DFT results

Formula, Symmetry, Functional, Remark, Result
AgS2TaO7, Cmcm, r²SCAN+D3(BJ), -, hole mass (harmonic mean over directions) 3.739 m_e
monoclinic GaAl₅NP₃As₂, Pm, DFT-r2SCAN, -, hole mass (harmonic mean over directions) 0.303 m_e; energy of mixing from Ga6NP3As2 and Al6NP3As2 in the Pm structure 16.80 meV/atom
orthorhombic AuAg₃K₄C₈, Fmmm, rMS-RPBEl, doubtful, hole mass (harmonic mean over directions) 0.960 m_e
orthorhombic ordered SrSe₀.₂₅Te₀.₇₅, Cmmm, AM05, -, hole mass (harmonic mean over directions) 0.348 m_e; shear modulus (Hill average) 23.17 GPa; Young's modulus (Hill average) 57.52 GPa; highest zone-centre vibration of the computed cell 162.7 cm⁻¹; Poisson's ratio (Hill average) 0.241; longitudinal speed of sound in a polycrystal 3.759 km/s
Tl4CdHgSe4, P2/m, PBEsol+D3, -, hole mass (harmonic mean over directions) 1.406 m_e
orthorhombic V₄MgCaO₁₀, Amm2, DFT-HSE06, doubtful, hole mass (harmonic mean over directions) 7.226 m_e
orthorhombic ordered Hg₀.₂₅Zn₀.₇₅S₀.₅Se₀.₅, Pmm2, DFT-HSE06, -, hole mass (harmonic mean over directions) 0.338 m_e
orthorhombic Ga₂AgAsSeS, C222₁, mTASK, -, hole mass (harmonic mean over directions) 0.319 m_e
trigonal SnPb₂S₂Te, P3̄m1, DFT-r2SCAN, doubtful, hole mass (harmonic mean over directions) 0.107 m_e
monoclinic ordered Ba₀.₂Sr₀.₈O, C2/m, r²SCAN+D4, -, hole mass (harmonic mean over directions) 1.507 m_e
Sr3SeS2, P-3m1, DFT (LDA), -, hole mass (harmonic mean over directions) 0.495 m_e
BaSnS3, C2/m, DFT-r2SCAN, -, hole mass (harmonic mean over directions) 1.134 m_e; median energy of the optical transitions 6.241 eV